Simulation summary

Mg3AlGaSe6 (space group R3m), +3% uniaxial strain along [1-100], other dimensions held by PET-OMAD-S+D3(BJ) (machine-learned potential) => energy relative to the unstrained cell 4.615 meV/atom, uniaxial stress, positive in tension 2.087 GPa